Q: What does rMS-RPBEl give for FeIr6Pt [P4/mmm]?
A: The density of electronic states g(E) within roughly 0.4 eV on either side of the Fermi level is 1.094 states/eV per atom, the spin polarization near the Fermi level is 17.00 % and the max. atomic spin moment ms is 2.931 μ_B.

Task: estimate the HISS result for Sc4Ru3Pd [P4/mmm].
Answer: density of electronic states g(E) within roughly 0.4 eV on either side of the Fermi level 0.390 states/eV per atom

Task: estimate the SCAN+rVV10 result for a v_V^{0} center (next to 3 C and 3 N) in C2N3Nb3V2 [P3m1] (40 atoms per supercell).
Answer: density of electronic states g(E) within roughly 0.4 eV on either side of the Fermi level 0.411 states/eV per atom

Task: estimate the r²SCAN+SOC result for a neutral Sc-on-Si antisite in Sc6Si2Te3Se [P-1] (36-atom cell).
Answer: density of electronic states g(E) within roughly 0.4 eV on either side of the Fermi level 0.504 states/eV per atom

Task: estimate the BEEF-vdW result for BiCu4In4Sb3 [P-43m] (remark: doubtful).
Answer: density of electronic states g(E) within roughly 0.4 eV on either side of the Fermi level 0.491 states/eV per atom

Q: What does GGA-PBEsol give for AgAu3Mg2Sr2Zn2 [C2]?
A: The density of electronic states g(E) within roughly 0.4 eV on either side of the Fermi level is 0.467 states/eV per atom and the ΔE_mix vs. Imm2 SrMgAg2Zn and Imm2 SrMgAu2Zn is -11.68 meV atom⁻¹.

Q: What does HSE06 give for a Cr_Ir^{0} center (site 2 of 2) in CrIr6Ti [P-6m2] (24 atoms per supercell) (remark: doubtful: the cells may be in different spin or electronic states, so their differences needn't come from the stated change)?
A: The density of electronic states g(E) within roughly 0.4 eV on either side of the Fermi level is 0.528 states/eV per atom and the net spin magnetization integrated over the cell is 7.864 μ_B.

Q: What does GGA-PBEsol give for Co3Fe2Ir7 [Cmmm]?
A: The density of electronic states g(E) within roughly 0.4 eV on either side of the Fermi level is 1.230 states/eV per atom, the spin polarization near the Fermi level is -0.17 %, the Hill-averaged shear modulus GH is 173.7 GPa, the modulus of elasticity (Hill average) is 432.8 GPa, the highest Γ-point phonon frequency of the simulation cell is 250.2 cm-1 and the max. atomic spin moment ms is 2.216 μ_B.

Task: estimate the GGA-PBEsol result for Ni6Si6Zr [P6/mmm] (remark: doubtful: the average over energy may be far from the value at the Fermi level itself, and can even change the other way).
Answer: density of electronic states g(E) within roughly 0.4 eV on either side of the Fermi level 0.565 states/eV per atom

Task: estimate the GGA-PBEsol result for a Sc_Ta center in NTa2 [P-31m] (site fraction 1/18).
Answer: density of electronic states g(E) within roughly 0.4 eV on either side of the Fermi level 0.307 states/eV per atom

Task: estimate the r²SCAN result for a Bi_Ta center (site 2 of 2) in MoTa3W4 [P4/mmm] (site fraction 1/12).
Answer: density of electronic states g(E) within roughly 0.4 eV on either side of the Fermi level 0.561 states/eV per atom

Task: estimate the AM05 result for Au substituting for Pd (site 1 of 4) in Hf2Pd9Sn [P4/mmm] (1 in 18).
Answer: density of electronic states g(E) within roughly 0.4 eV on either side of the Fermi level 0.252 states/eV per atom

Task: estimate the r²SCAN result for a Li_Zn center in Rh3Zn [I4/mmm] (site fraction 1/8).
Answer: density of electronic states g(E) within roughly 0.4 eV on either side of the Fermi level 0.835 states/eV per atom

Q: What does HSE12s give for a Mo_Zr center in SiSn2Ti3Zr3 [P-62m] (site fraction 1/9)?
A: The density of electronic states g(E) within roughly 0.4 eV on either side of the Fermi level is 0.379 states/eV per atom.

Q: What does GGA-PBEsol give for PtCdAg3 [Cm]?
A: The density of electronic states g(E) within roughly 0.4 eV on either side of the Fermi level is 0.301 states/eV per atom and the ΔE_mix vs. I4/m PtAg4 and I4/m PtCd4 is -49.20 meV atom⁻¹.

Q: What does r²SCAN+D3(BJ)-ATM give for a Ga_Zn center (site 1 of 2) in Au5HfZn4 [P4/mmm] (site fraction 1/16)?
A: The density of electronic states g(E) within roughly 0.4 eV on either side of the Fermi level is 0.360 states/eV per atom.

Q: What does GGA-PBEsol give for a Nb_Ti center (site 4 of 8) in Al2C3N3Ti8 [P3m1] (4.17% Nb-doped)?
A: The density of electronic states g(E) within roughly 0.4 eV on either side of the Fermi level is 0.400 states/eV per atom.

Task: estimate the GGA-PBEsol result for a neutral Ta vacancy in Ta2NbWRu2 [Cmmm] (24-atom cell).
Answer: density of electronic states g(E) within roughly 0.4 eV on either side of the Fermi level 0.503 states/eV per atom

Task: estimate the HSE12s result for Ti substituting for Al (site 2 of 2) in D022 VAl3 [I4/mmm] (1 in 27).
Answer: density of electronic states g(E) within roughly 0.4 eV on either side of the Fermi level 0.147 states/eV per atom

Q: What does GGA-PBEsol give for a C_i^{0} center in Co4Fe3 [I4/mmm] (35 atoms per supercell)?
A: The density of electronic states g(E) within roughly 0.4 eV on either side of the Fermi level is 0.829 states/eV per atom, the spin polarization near the Fermi level is -52.95 %, the net spin magnetization integrated over the cell is 71.05 μ_B and the max. atomic spin moment ms is 2.736 μ_B.

Task: estimate the optB88-vdW result for an Ag_Cu center in CuRhTi6 [Fmmm] (site fraction 1/4).
Answer: density of electronic states g(E) within roughly 0.4 eV on either side of the Fermi level 1.064 states/eV per atom

Q: What does GGA-PBEsol give for ε-Al8Fe5?
A: The density of electronic states g(E) within roughly 0.4 eV on either side of the Fermi level is 0.542 states/eV per atom, the spin polarization near the Fermi level is -49.40 % and the max. atomic spin moment ms is 1.794 μ_B.

Task: estimate the r²SCAN+SOC result for MgYAu2 [Fm-3m].
Answer: density of electronic states g(E) within roughly 0.4 eV on either side of the Fermi level 0.470 states/eV per atom

Q: What does HSE12s give for a Pt_Ni center (8-fold site) in Ni4Ti3 [R-3] (site fraction 1/16)?
A: The density of electronic states g(E) within roughly 0.4 eV on either side of the Fermi level is 0.528 states/eV per atom.

Q: What does OFR2 give for MoN [P6_3/mmc]?
A: The density of electronic states g(E) within roughly 0.4 eV on either side of the Fermi level is 0.414 states/eV per atom.

Task: estimate the GGA-PBEsol result for a Hg_In center (next to 5 In and 6 Pd) in InPd [C2/m] (site fraction 1/15).
Answer: density of electronic states g(E) within roughly 0.4 eV on either side of the Fermi level 0.372 states/eV per atom

Q: What does r²SCAN give for Al substituting for Ga in Zr6AuGa [Pm-3] (1 in 4)?
A: The density of electronic states g(E) within roughly 0.4 eV on either side of the Fermi level is 0.872 states/eV per atom.

Task: estimate the r²SCAN+D3(BJ) result for a neutral Ti vacancy (site 2 of 2) in Ti2Mo2SSe7 [P3m1] (36-atom cell) (remark: doubtful: the cells may differ in a second way, such as a distortion that only some of them made, so their differences needn't come from the stated change).
Answer: density of electronic states g(E) within roughly 0.4 eV on either side of the Fermi level 0.327 states/eV per atom

Task: estimate the HSE06 result for Al4CoRu3 [P4/mmm].
Answer: density of electronic states g(E) within roughly 0.4 eV on either side of the Fermi level 0.474 states/eV per atom

Q: What does GGA-PBEsol give for a neutral Si vacancy (next to 1 Ge, 1 Si and 2 Sn) in Si2GeSn [Imm2] (32-atom cell)?
A: The density of electronic states g(E) within roughly 0.4 eV on either side of the Fermi level is 0.176 states/eV per atom.

Q: What does HSE06 give for a V_Co^{0} center (site 1 of 3) in AlCoNb [Amm2] (36 atoms per supercell)?
A: The density of electronic states g(E) within roughly 0.4 eV on either side of the Fermi level is 0.625 states/eV per atom.

Q: What does HSE06+D3(BJ) give for Ta2NbWS8 [Pmm2]?
A: The density of electronic states g(E) within roughly 0.4 eV on either side of the Fermi level is 0.390 states/eV per atom.